r2SCAN predicts that gamma2-CoZn13 has an imaginary part of the interband dielectric function at 3 eV of 22 and an imaginary part of the interband dielectric function at 5 eV of 3.9.

r2SCAN predicts that orthorhombic La3BC3 [Cmcm] has an imaginary part of the interband dielectric function at 0.5 eV of 3.3, an imaginary part of the interband dielectric function at 0.75 eV of 6.6, an imaginary part of the interband dielectric function at 1 eV of 8.3, an imaginary part of the interband dielectric function at 1.25 eV of 7.6, an imaginary part of the interband dielectric function at 1.5 eV of 8.1 and an imaginary part of the interband dielectric function at 2 eV of 8.1.

r2SCAN predicts that MoPd4Pt5 [P4/mmm] has an imaginary part of the interband dielectric function at 3 eV of 13 and an imaginary part of the interband dielectric function at 5 eV of 5.3.

r2SCAN gives tetragonal LaRu2Ga2C [P4/mmm] an imaginary part of the interband dielectric function at 0.5 eV of 59, an imaginary part of the interband dielectric function at 0.75 eV of 35, an imaginary part of the interband dielectric function at 1 eV of 31, an imaginary part of the interband dielectric function at 1.25 eV of 32, an imaginary part of the interband dielectric function at 1.5 eV of 19 and an imaginary part of the interband dielectric function at 2 eV of 14.

r2SCAN gives rhombohedral Sc4Mg3Al [R-3m] an imaginary part of the interband dielectric function at 0.5 eV of 30, an imaginary part of the interband dielectric function at 0.75 eV of 22, an imaginary part of the interband dielectric function at 1 eV of 19, an imaginary part of the interband dielectric function at 1.25 eV of 26, an imaginary part of the interband dielectric function at 1.5 eV of 27 and an imaginary part of the interband dielectric function at 2 eV of 18.

r2SCAN gives tetragonal Zr2FeRh [P4/mmm] an imaginary part of the interband dielectric function at 3 eV of 13 and an imaginary part of the interband dielectric function at 5 eV of 12.

r2SCAN gives MgZr5Zn4 [P4/mmm] an imaginary part of the interband dielectric function at 0.5 eV of 59, an imaginary part of the interband dielectric function at 0.75 eV of 40, an imaginary part of the interband dielectric function at 1 eV of 27, an imaginary part of the interband dielectric function at 1.25 eV of 23, an imaginary part of the interband dielectric function at 1.5 eV of 26 and an imaginary part of the interband dielectric function at 2 eV of 29.

r2SCAN predicts that La3Mg3In8 [Immm] has an imaginary part of the interband dielectric function at 3 eV of 16 and an imaginary part of the interband dielectric function at 5 eV of 5.3.

r2SCAN gives rhombohedral Pt2Cu3 [R-3m] an imaginary part of the interband dielectric function at 0.5 eV of 40, an imaginary part of the interband dielectric function at 0.75 eV of 78, an imaginary part of the interband dielectric function at 1 eV of 44, an imaginary part of the interband dielectric function at 1.25 eV of 28, an imaginary part of the interband dielectric function at 1.5 eV of 25 and an imaginary part of the interband dielectric function at 2 eV of 15.

r2SCAN gives hexagonal TaCoGa [P-6m2] an imaginary part of the interband dielectric function at 3 eV of 19 and an imaginary part of the interband dielectric function at 5 eV of 12.

r²SCAN+U predicts that cubic SrMo4O12 [Im-3m] has an imaginary part of the interband dielectric function at 3 eV of 4.8 and an imaginary part of the interband dielectric function at 5 eV of 3.9.

r2SCAN predicts that cubic Zr6AuBi [Pm-3] has an imaginary part of the interband dielectric function at 0.5 eV of 86, an imaginary part of the interband dielectric function at 0.75 eV of 63, an imaginary part of the interband dielectric function at 1 eV of 54, an imaginary part of the interband dielectric function at 1.25 eV of 60, an imaginary part of the interband dielectric function at 1.5 eV of 44 and an imaginary part of the interband dielectric function at 2 eV of 19.

r2SCAN predicts that monoclinic La3Rh7As4 [C2/m] has an imaginary part of the interband dielectric function at 0.5 eV of 49, an imaginary part of the interband dielectric function at 0.75 eV of 36, an imaginary part of the interband dielectric function at 1 eV of 29, an imaginary part of the interband dielectric function at 1.25 eV of 29, an imaginary part of the interband dielectric function at 1.5 eV of 25 and an imaginary part of the interband dielectric function at 2 eV of 20.

r2SCAN predicts that orthorhombic LaNi12B6 [Cmc21] has an imaginary part of the interband dielectric function at 0.5 eV of 84, an imaginary part of the interband dielectric function at 0.75 eV of 56, an imaginary part of the interband dielectric function at 1 eV of 42, an imaginary part of the interband dielectric function at 1.25 eV of 32, an imaginary part of the interband dielectric function at 1.5 eV of 25 and an imaginary part of the interband dielectric function at 2 eV of 18.

r2SCAN predicts that orthorhombic Sc3Ag2Sn [Cmmm] has an imaginary part of the interband dielectric function at 0.5 eV of 29, an imaginary part of the interband dielectric function at 0.75 eV of 22, an imaginary part of the interband dielectric function at 1 eV of 17, an imaginary part of the interband dielectric function at 1.25 eV of 17, an imaginary part of the interband dielectric function at 1.5 eV of 16 and an imaginary part of the interband dielectric function at 2 eV of 13.

r2SCAN predicts that tetragonal ordered Ta0.5Nb2.5Sb [P-4m2] has an imaginary part of the interband dielectric function at 3 eV of 22 and an imaginary part of the interband dielectric function at 5 eV of 9.7.

r2SCAN predicts that tetragonal Hf2Pd9Te [P4/mmm] has an imaginary part of the interband dielectric function at 0.5 eV of 25, an imaginary part of the interband dielectric function at 0.75 eV of 24, an imaginary part of the interband dielectric function at 1 eV of 19, an imaginary part of the interband dielectric function at 1.25 eV of 20, an imaginary part of the interband dielectric function at 1.5 eV of 22 and an imaginary part of the interband dielectric function at 2 eV of 26.

r2SCAN predicts that monoclinic La3Pt2Au4 [C2/m] has an imaginary part of the interband dielectric function at 3 eV of 13 and an imaginary part of the interband dielectric function at 5 eV of 8.0.

r2SCAN gives tetragonal Mg4Ag5In [P4/mmm] an imaginary part of the interband dielectric function at 3 eV of 5.8 and an imaginary part of the interband dielectric function at 5 eV of 2.2.

r2SCAN gives orthorhombic Sc4NiGe8 [Pmm2] an imaginary part of the interband dielectric function at 0.5 eV of 86, an imaginary part of the interband dielectric function at 0.75 eV of 51, an imaginary part of the interband dielectric function at 1 eV of 33, an imaginary part of the interband dielectric function at 1.25 eV of 24, an imaginary part of the interband dielectric function at 1.5 eV of 25 and an imaginary part of the interband dielectric function at 2 eV of 21.

r2SCAN predicts that hexagonal CaMgIn6 [P-6m2] has an imaginary part of the interband dielectric function at 3 eV of 5.5 and an imaginary part of the interband dielectric function at 5 eV of 2.3.

r2SCAN predicts that orthorhombic AgZn [Cmmm] has an imaginary part of the interband dielectric function at 3 eV of 8.5 and an imaginary part of the interband dielectric function at 5 eV of 3.3.

r2SCAN gives tetragonal La2Pd3ZnSb4 [P-4m2] an imaginary part of the interband dielectric function at 0.5 eV of 52, an imaginary part of the interband dielectric function at 0.75 eV of 25, an imaginary part of the interband dielectric function at 1 eV of 19, an imaginary part of the interband dielectric function at 1.25 eV of 20, an imaginary part of the interband dielectric function at 1.5 eV of 20 and an imaginary part of the interband dielectric function at 2 eV of 20.

r2SCAN predicts that RhAl6 [Cmcm] has an imaginary part of the interband dielectric function at 0.5 eV of 91, an imaginary part of the interband dielectric function at 0.75 eV of 70, an imaginary part of the interband dielectric function at 1 eV of 54, an imaginary part of the interband dielectric function at 1.25 eV of 53, an imaginary part of the interband dielectric function at 1.5 eV of 47 and an imaginary part of the interband dielectric function at 2 eV of 39.

r2SCAN predicts that monoclinic Ba2PtGe [P21/m] has an imaginary part of the interband dielectric function at 3 eV of 9.5 and an imaginary part of the interband dielectric function at 5 eV of 7.3.

r2SCAN gives orthorhombic BaMg2Cu [Cmcm] an imaginary part of the interband dielectric function at 3 eV of 6.0 and an imaginary part of the interband dielectric function at 5 eV of 2.6.

r2SCAN predicts that cubic CaY3Co [Pm-3m] has an imaginary part of the interband dielectric function at 0.5 eV of 49, an imaginary part of the interband dielectric function at 0.75 eV of 30, an imaginary part of the interband dielectric function at 1 eV of 24, an imaginary part of the interband dielectric function at 1.25 eV of 21, an imaginary part of the interband dielectric function at 1.5 eV of 22 and an imaginary part of the interband dielectric function at 2 eV of 16.

r²SCAN+rVV10 gives monoclinic La6Ge3TeS2 [C2/m] an imaginary part of the interband dielectric function at 3 eV of 8.4 and an imaginary part of the interband dielectric function at 5 eV of 8.1.

r2SCAN gives YRu3Si2 [P6/mmm] an imaginary part of the interband dielectric function at 3 eV of 12 and an imaginary part of the interband dielectric function at 5 eV of 6.6.

r2SCAN predicts that cubic Y6Pd13Ga4 [Im-3m] has an imaginary part of the interband dielectric function at 3 eV of 13 and an imaginary part of the interband dielectric function at 5 eV of 6.0.

r2SCAN gives monoclinic Ca3Ni2Ge4 [C2/m] an imaginary part of the interband dielectric function at 0.5 eV of 47, an imaginary part of the interband dielectric function at 0.75 eV of 25, an imaginary part of the interband dielectric function at 1 eV of 14, an imaginary part of the interband dielectric function at 1.25 eV of 16, an imaginary part of the interband dielectric function at 1.5 eV of 9.4 and an imaginary part of the interband dielectric function at 2 eV of 12.

r2SCAN predicts that monoclinic Sr2AuSi [P21/m] has an imaginary part of the interband dielectric function at 3 eV of 8.2 and an imaginary part of the interband dielectric function at 5 eV of 4.6.